First-principles data

- Ga3Ba2Si (P-6m2), neutral Ba interstitial (Ba_i), 24 atoms per supercell: r2SCAN average DOS within approximately ±0.4 eV of the Fermi level 0.427 states/eV per atom
- NiPd2CoFe4 (P4/mmm): r2SCAN average DOS within approximately ±0.4 eV of the Fermi level 0.712 states/eV per atom, electron spin polarization in an energy window around EF -65.14 %, highest spin moment of any atom 3.135 μ_B